Computed values

Co₁₄NiGe (cobalt nickel germanide) in Amm2, no. 38 by r2SCAN meta-GGA → formation energy 0.02 eV atom⁻¹
La2Ni3IrGe4 in P-4m2 by r2SCAN meta-GGA → formation energy -0.75 eV atom⁻¹